Simulation summary

Calculations on the (101) Ti4CoGe3 surface (I4/mcm) (film 11.0 angstroms in thickness) with LDA yield a density of states N(E) averaged over approximately EF ± 0.2 eV of 1.017 states/eV per atom.

With OFR2, we obtain for LaIr2Ge2 (P4/nmm) a density of states N(E) averaged over approximately EF ± 0.2 eV of 0.559 states/eV per atom.

Calculations on V2Ni3 (Cmcm) with LDA yield a density of states N(E) averaged over approximately EF ± 0.2 eV of 1.457 states/eV per atom and a maximum local spin moment of 0.001 Bohr magnetons.

With GGA-PBEsol, we obtain for CrRuIrGa (F-43m) (remark: not the ground state) a density of states N(E) averaged over approximately EF ± 0.2 eV of 0.433 states/eV per atom, a mean carrier speed at the Fermi energy of 1.400 10⁵ m/s, a near-EF spin polarization of 90.01 %, a Voigt–Reuss–Hill shear modulus of 122.0 GPa, a modulus of elasticity (Hill average) of 316.6 GPa and a single-crystal elastic constant C11 of 372.6 GPa.

With WC, we obtain for a (001)-oriented film of Ag4Cu (around 9 Å thick, {111} surface in the parent cubic setting, substitutional Au on the outermost Ag sites) a density of states N(E) averaged over approximately EF ± 0.2 eV of 0.287 states/eV per atom.

With r²SCAN, we obtain for Hf3Zr2CN4 (I4/mmm) a density of states N(E) averaged over approximately EF ± 0.2 eV of 0.267 states/eV per atom.

Calculations on the (010) TiTa2Mo surface (Immm) (film 9.2 angstroms in thickness) with HISS+SOC yield a density of states N(E) averaged over approximately EF ± 0.2 eV of 0.644 states/eV per atom.

With r²SCAN, we obtain for the (10-10) CrPdP surface (P-62m) (film 5.5 angstroms in thickness) a density of states N(E) averaged over approximately EF ± 0.2 eV of 0.441 states/eV per atom, a near-EF spin polarization of 48.77 % and a maximum local spin moment of 3.574 Bohr magnetons.

Calculations on the (11-20) PdAuCuSn2 surface (P3m1) (film 8.8 angstroms in thickness) with GGA-PBEsol yield a density of states N(E) averaged over approximately EF ± 0.2 eV of 0.397 states/eV per atom.

Calculations on the (110) Ca2LaCu surface (P4mm) (film 10.2 angstroms in thickness) with r²SCAN+SOC yield a density of states N(E) averaged over approximately EF ± 0.2 eV of 1.048 states/eV per atom.

With GGA-PBEsol, we obtain for MgCe (Pm-3m) a density of states N(E) averaged over approximately EF ± 0.2 eV of 5.450 states/eV per atom and a mean carrier speed at the Fermi energy of 0.606 10⁵ m/s.

Calculations on a two-dimensional (2D) nanosheet of Ta2NiS4 (P-3m1) (1-layer) with r²SCAN+rVV10 yield a density of states N(E) averaged over approximately EF ± 0.2 eV of 0.363 states/eV per atom and a near-EF spin polarization of -16.39 %.

With r²SCAN, we obtain for the (110) surface of SnTe3 (P4/nmm) (9.3 Å film) a density of states N(E) averaged over approximately EF ± 0.2 eV of 0.300 states/eV per atom.

Calculations on MgHf2In3 (P4/mmm) with GGA-PBEsol yield a density of states N(E) averaged over approximately EF ± 0.2 eV of 0.469 states/eV per atom.

Calculations on the (001) surface of BaRh4Sn6 (I-42m) (14.4 Å film) with HSE06 yield a density of states N(E) averaged over approximately EF ± 0.2 eV of 0.298 states/eV per atom.

Calculations on Zr5Ru (P4/mmm) with EV93 yield a density of states N(E) averaged over approximately EF ± 0.2 eV of 1.045 states/eV per atom.